Crystal  Symmetry  Functional  Result
rhombohedral MnIn₂HfO₆ (manganese indium hafnium oxide)  No. 146  r2SCAN+U  EFG V_zz (Mn) 2.70 ×10²¹ V/m²; EFG asymmetry parameter η at the Mn site 0.00; unsigned quadrupole coupling constant (QCC) of Mn 21.5 MHz; Mn NQR frequency ν_NQR (highest line) 6.45 MHz; EFG V_zz (Hf) 11.2 ×10²¹ V/m²; EFG asymmetry parameter η at the Hf site 0.00
orthorhombic Pd-Cu-In compound Pd₅CuIn₂  No. 55  DFT (r2SCAN)  EFG V_zz (Cu) -2.35 ×10²¹ V/m²; EFG asymmetry parameter η at the Cu site 0.64; unsigned quadrupole coupling constant (QCC) of Cu 12.5 MHz; Cu NQR frequency ν_NQR (highest line) 6.66 MHz; EFG V_zz (In) 1.43 ×10²¹ V/m²; EFG asymmetry parameter η at the In site 0.31